Calculated properties

Formula; Space group; System; Functional; Theoretical band gap [eV]
Bi2O2Se; I4/mmm; uniaxial strain ∥ [100]: +0.75%; HSE06; 1.1